DFT results

At the DFT-r2SCAN level, rhombohedral Pd<sub>2</sub>AlSn<sub>4</sub> intermetallic (space group R-3m) shows an average Pd Bader charge of -1.07 e, an average Al Bader charge of 1.25 e and an average Sn Bader charge of 0.22 e. At the DFT-r2SCAN level, orthorhombic TlSr<sub>2</sub>Cu<sub>2</sub>AmO<sub>7</sub> (space group Pmm2) shows an unsigned on-site spin magnetic moment (Cu, w/ SOC) of 0.42 Bohr magnetons and an unsigned on-site spin magnetic moment (Am, w/ SOC) of 5.17 Bohr magnetons.